## TaNb2Mo3 (space group Cmmm), (010) surface, 6.9 Å film
HSE results
remark: doubtful: it includes the strain energy of another functional's geometry
specific surface energy: 2.87 J m⁻²